With PBEsol+D3(BJ), we obtain for As substituting for S (5-fold site) in Na2GeS3 (P21/c) (1 in 12) (remark: doubtful: it includes the strain energy of another functional's geometry) a substitution energy of 2.8 eV.
With SevenNet-l3i5 (machine-learned potential), we obtain for a F_O center (site 1 of 2) in Zn2CaTeO6 (R3) (1 in 24) a substitution energy of -0.9 eV.
Calculations on a Sc_Nb center in rhombohedral NbKO3 (R3m) (1 in 7) with GGA-PBEsol yield a substitution energy of 2.7 eV.
With PET-OMat-S (machine-learned potential), we obtain for a B_C center in C (P6/mmm) (1 in 36) (remark: doubtful: it includes the strain energy of another functional's geometry) a substitution energy of 0.9 eV.
With r²SCAN-L, we obtain for a Zr_Nb center (site 4 of 4) in Nb4MgO10 (P1) (1 in 8) (remark: doubtful: it includes the strain energy of another functional's geometry) a substitution energy of -2.1 eV.
With r²SCAN+rVV10, we obtain for a Pb_Au center (site 2 of 2) in Au3TlO6 (C2/m) (1 in 9) a substitution energy of -1.0 eV.
With TM, we obtain for a Ge_Ga center in Ga2AuSe4 (P-42m) (1 in 8) (remark: doubtful: it includes the strain energy of another functional's geometry) a substitution energy of 0.6 eV.
With HSE, we obtain for a Cr_Mn center in Mn (Fm-3m) (1 in 27) a substitution energy of 1.4 eV.
With r²SCAN+SOC, we obtain for a Cl_Te center (site 2 of 3) in a sheet of Ta2Te3 (1 in 18) (remark: doubtful: it includes the strain energy of another functional's geometry) a substitution energy of -1.1 eV.
Calculations on a Co_Cu center in Sn4Cu2Ni (R-3m) (1 in 8) with LDA (remark: doubtful: it includes the strain energy of another functional's geometry) yield a substitution energy of -0.1 eV.
With SG4, we obtain for a Cd_Pd center in PdPt5 (P4/mmm) (1 in 4) (remark: doubtful: it includes the strain energy of another functional's geometry) a substitution energy of -0.7 eV.
With r²SCAN, we obtain for an O_N center (site 3 of 4) in ordered Hf0.875Zr0.125N (P-1) (1 in 16) a substitution energy of -1.0 eV.
With r²SCAN, we obtain for a Ge_Al center (10-fold site) in Al8Mn4La (C2/m) (1 in 16) (remark: not the ground state) a substitution energy of 0.3 eV.
With optB86b-vdW, we obtain for Sc substituting for Mg in MgB4 (Pnma) (1 in 8) (remark: doubtful: it includes the strain energy of another functional's geometry) a substitution energy of -0.8 eV.
With SevenNet-l3i5 (machine-learned potential), we obtain for a S_Te center (site 1 of 2) in TiTe2 (P6_3mc) (1 in 16) (remark: doubtful: it includes the strain energy of another functional's geometry) a substitution energy of -0.9 eV.
With HSE, we obtain for a Sn_Ga center in GaRh2LaGe (I4mm) (1 in 5) a substitution energy of 0.4 eV.